Crystal	Space group	Case	Theory	Mean electron effective mass [electron masses]
ordered CdS0.75Se0.25	P3m1, No. 156	(0001) plane strained biaxially by -1.5%, remaining dimensions unchanged	GGA-PBE	0.11